Simulation summary

formula & case & theory & remark & result \\
\hline
Ge2O≡Si• center near the interface of HfO2/SiO2 with Si0.75Ge0.25(001) coherently strained to Si & 0.4 Å into the Si0.75Ge0.25 from interface 4, the lower (001) face of Si0.75Ge0.25 against SiO2, total charge -1, reaction: Si-H + H in a bond of the channel → bare Si + H2 & DFT-HSE06 & one path at one site in one model; the bonds that change differ from those named; this method missed its lab check & energy of the initial state relative to the neutral dangling bond alone, H2 in the gas and an electron at the conduction edge of Si0.75Ge0.25 -0.97 eV; energy of the transition state relative to the neutral dangling bond alone, H2 in the gas and an electron at the conduction edge of Si0.75Ge0.25 0.55 eV \\
splitting of chemisorbed Al(CH3)Br2 into adsorbed Al(CH3)Br and a bromine adatom on Al-terminated Al3Ta(110) & - & rev-vdW-DF2 & - & Al-Br distance in the transition state (breaking bond) 4.94 Å; magnitude of the transition state's imaginary frequency (rigid slab) 14 cm-1; net Bader charge on the adsorbate in the transition state -1.05 e; zero-point correction to the forward barrier -0.01 eV \\
ZrO2:Sn (polar orthorhombic, Pca2_1) with Sn on 6.25% of cation sites and 3.12% of O sites vacant, the vacancies uncompensated & cell and ions relaxed to zero stress, single Zr30Sn2O62 SQS cell & r2SCAN+rVV10 & - & mean Born effective charge of Sn 3.42 e; mean Born effective charge of Zr 5.39 e; mean Born effective charge of O -2.72 e \\
C–Hf pair (neutral atoms, isolated) & spin-polarized (unrestricted), lowest state found & scalar-relativistic r2SCAN & - & net number of unpaired spins (1.6 Å apart) 2 \\